Calculated properties

Compound	Space group	System	Method	Remark	Harmonic mean of the directional hole effective masses [m₀]
HfZrO4	I41/a	+3% biaxial strain in the (001) plane	TPSS	doubtful	1.355